Q: What does DD-PBE0 on HSE06 geometries give for Ir on Si's site in 4H-SiC (space group P63mc) (4H polytype, charge -2, spin 3/2, on the hexagonal site of Si, about C3v symmetry, nucleus: Si with 4 C at 1.83 to 1.90 Å, 3.07 Å from the atom with the most spin, mean of 6 alike) (remark: the isotropic part lacks core polarization)?
A: The ²⁹Si isotropic hf coupling (Axx + Ayy + Azz)/3 is -5.39 MHz and the anisotropic HF interaction constant b for ²⁹Si (defined by A∥ = a + 2b) is -0.22 MHz.